Compound	System	Method	Remark	a_iso(¹⁴N) [MHz]	Nitrogen-14 anisotropic hyperfine parameter (A∥ − a)/2 [MHz]
AlN	point defect Re_Al, charge -1, spin 5/2, about C3v symmetry, nucleus: N with 3 Al at 1.85 Å and 1 Re at 2.09 Å, 2.09 Å from the atom with the most spin	r²SCAN on HSE06 geometries	in a test radical the isotropic part was over 25% off the all-electron value	1.23	-0.63